According to r2SCAN on HSE06 geometries, Al on Ge's site in α-quartz GeO2 in P3121 (charge +1, spin 1, about C2 symmetry, nucleus: O with 1 Al at 1.84 Å and 1 Ge at 1.86 Å, with the most spin, mean of 2 alike) has a ¹⁷O quadrupole coupling constant of -10.9 MHz and a N↑ − N↓ in the atom's Voronoi cell of 0.743 electrons. According to r2SCAN on HSE06 geometries, Ga on Mg's site next to Ga on Mg's site in MgO in Fm-3m (charge -1, spin 1/2, about C2h symmetry, nucleus: O with 5 Mg at 2.01 to 2.11 Å, 2.44 Å from the atom with the most spin, mean of 2 alike) (remark: this charge is never the stable one) has a ¹⁷O quadrupole coupling constant of 0.18 MHz and a N↑ − N↓ in the atom's Voronoi cell of 0.050 electrons. At the HSE level, Cu on Hf's site in HfSiO4 in I41/amd (charge -2, spin 1/2, about C2v symmetry, nucleus: O with 1 Si at 1.61 Å, 1 Cu at 2.11 Å and 1 Hf at 2.17 Å, 2.11 Å from the atom with the most spin, mean of 2 alike) (remark: the sign means little, as η is near 1) shows a ¹⁷O quadrupole coupling constant of 3.22 MHz and a quadrupolar asymmetry parameter ηQ of 0.93. According to r2SCAN on HSE06 geometries, Y on Hf's site next to interstitial Li in monoclinic HfO2 in P21/c (charge +1, spin 1/2, about C1 symmetry, nucleus: O with 3 Hf at 2.03 to 2.18 Å, 2.75 Å from the atom with the most spin) (remark: a lower, rearranged state exists; the sign means little, as η is near 1) has a ¹⁷O quadrupole coupling constant of -1.54 MHz.